Computed values

According to r2SCAN+rVV10, WMo3Se2S6 (space group P-6m2) has a band-gap shift per unit pressure of -28.9 meV/GPa, a computed volume deformation potential of the band gap a_V of 1.17 eV, a computed dE_g^dir/d ln V of -1.75 eV and a K of 40.5 GPa.
At the r2SCAN+rVV10 level, SrP2S6 (space group No. 15) shows a band-gap shift per unit pressure of -14.2 meV/GPa, a computed volume deformation potential of the band gap a_V of 0.40 eV, a computed dE_g^dir/d ln V of 0.32 eV and a K of 28.4 GPa.
At the r2SCAN+rVV10 level, Sr2Sn(OH)8 (space group P21/c) shows a band-gap shift per unit pressure of 75.4 meV/GPa, a computed volume deformation potential of the band gap a_V of -4.28 eV, a computed dE_g^dir/d ln V of -4.00 eV and a K of 56.8 GPa.
According to r2SCAN+rVV10, C5H6ClN3O2 (space group No. 2) has a band-gap shift per unit pressure of -85.3 meV/GPa, a computed volume deformation potential of the band gap a_V of 1.25 eV, a computed dE_g^dir/d ln V of 1.25 eV and a K of 14.7 GPa.
At the r²SCAN level, BeZnSn2As4 (space group No. 121) shows a band-gap shift per unit pressure of 34.8 meV/GPa, a computed volume deformation potential of the band gap a_V of -2.29 eV, a computed dE_g^dir/d ln V of -4.14 eV and a K of 65.9 GPa.
At the r2SCAN+rVV10 level, Li(NH3)B3H8 (space group Cc) shows a band-gap shift per unit pressure of 6.4 meV/GPa, a computed volume deformation potential of the band gap a_V of -0.07 eV, a computed dE_g^dir/d ln V of -0.04 eV and a K of 10.2 GPa.
According to r2SCAN+U, MnWO3F2 (space group No. 63) has a band-gap shift per unit pressure of -54.0 meV/GPa, a computed volume deformation potential of the band gap a_V of 4.81 eV, a computed dE_g^dir/d ln V of 4.81 eV, a d ln M/d ln V of 0.05 and a K of 89.1 GPa.
At the r2SCAN+U level, BaMnRuO6 (space group No. 149) shows a band-gap shift per unit pressure of 1.0 meV/GPa, a computed volume deformation potential of the band gap a_V of -0.10 eV, a computed dE_g^dir/d ln V of -0.33 eV, a d ln M/d ln V of 0.34 and a K of 92.3 GPa.
According to r2SCAN+rVV10, C13H16Ru (space group P-1) has a band-gap shift per unit pressure of -28.2 meV/GPa, a computed volume deformation potential of the band gap a_V of 0.37 eV, a computed dE_g^dir/d ln V of 0.16 eV and a K of 13.1 GPa.
At the r2SCAN+rVV10 level, InSb3F18 (space group No. 165) shows a band-gap shift per unit pressure of 11.0 meV/GPa, a computed volume deformation potential of the band gap a_V of -0.26 eV and a K of 23.8 GPa.
At the r2SCAN+rVV10 level, Na4GeSe4·14H2O (space group No. 5) shows a band-gap shift per unit pressure of 83.2 meV/GPa, a computed volume deformation potential of the band gap a_V of -1.90 eV, a computed dE_g^dir/d ln V of -2.25 eV and a K of 22.8 GPa.
According to r2SCAN+U, Sr4Mn3O10 (space group No. 64) has a band-gap shift per unit pressure of 7.0 meV/GPa, a computed volume deformation potential of the band gap a_V of -0.80 eV, a computed dE_g^dir/d ln V of -0.85 eV, a d ln M/d ln V of 0.31 and a K of 115 GPa.